Computed values

| Formula | Symmetry | Functional | Result |
|---|---|---|---|
| Zr(SeO3)2 | P-3 | r2SCAN meta-GGA | net magnetization 0.00 μ_B/atom |
| La2GeBr2 | R-3m | HSE06+D3 | formation energy -1.69 eV atom⁻¹ |